DFT results

Cu3Rh5 in Cmmm, #65
functional: GAM
E_form: 0.1 eV per atom

La2Lu2SiGeO in Cmmm
functional: r2SCAN
E_form: -1.5 eV per atom